DFT results

| Compound | Case | Functional | Remark | Reaction energy for dissociation at 0 K [eV] |
|---|---|---|---|---|
| anion dissociation (HfF2(OH)2⁻ → HfF(OH)2⁻ + F, gas phase) | - | ωB97M-V//ωB97X-D3(BJ) | not checked against measurements; the ion is at best metastable; a dipole-bound anion wouldn't show in this basis | 5.98 |
| gas-phase CO elimination from Fe(CO)2(NO)⁻ yielding Fe(CO)(NO)⁻ | - | ωB97M-V//ωB97X-D3(BJ) | not checked against measurements; a ground state's spin is unsure; spin-contaminated | 1.53 |
| the gas-phase dissociation CF2ClI⁻ → CF2Cl + I⁻ | - | ωB97M-V//ωB97X-D3(BJ) | not checked against measurements | 0.52 |
| gas-phase dissociation Ru(CO)(CNMe)⁺ → Ru(CO) + CNMe⁺ | CNMe: methyl isocyanide | ωB97M-V//ωB97X-D3(BJ) | not checked against measurements; unsure, as CCSD(T) disagrees | 6.85 |